With rev-vdW-DF2, we obtain for RhCl(PF3)2(a) → Rh(PF3)2(a) + Cl(a) on the Rh(111) surface with a preadsorbed oxygen density of 10.2 atoms/nm² (surface cell area 1.57 nm²) (remark: this method missed its lab check on clean surfaces' barriers; the barrier may be too high, as the path starts above the reactants' lowest state) an activation energy from the adsorbed reactant of 0.81 eV, a TS energy vs. gas-phase reactant of -1.50 eV and a change in transition-state energy from the clean surface, with both energies relative to the gas of 1.75 eV.